r2SCAN, against HSE06's band edges predicts that a substitutional Ga impurity at the Ti site (Ga<sub>Ti</sub>) in wurtzite-derived zinc titanium nitride has a donor ionization energy of 3.13 eV, an acceptor energy level E<sub>A</sub> measured from the top of the valence band of 0.41 eV and a depth of the defect's deepest level from the nearer band edge of 0.41 eV.